First-principles data

According to r2SCAN meta-GGA, the (111) GaZrPd₂ surface (Fm3̄m, no. 225) (terminated by Pd over Zr and, on the other side, terminated by Ga over Pd) has a surface energy averaged over both terminations of 1.67 J/m² and a directionally averaged mean tensile surface stress f of -0.7 N/m.
At the r2SCAN meta-GGA level, the (10-10) surface of Cr5Si3B (P63/mcm) (ending in Si over Cr) shows a displacement of surface silicon atoms away from the middle of the slab of 0.03 Å.